Sb2Se2Te (space group R3m), +2% biaxial strain in the (0001) plane by PBE+D3(BJ) → lowest ω_opt(Γ) (< 0 if imaginary) 50.14 cm⁻¹
2H graphite (carbon), under +3.38% shear between [1-100] and [11-20] by rVV10 → lowest ω_opt(Γ) (< 0 if imaginary) 38.33 cm⁻¹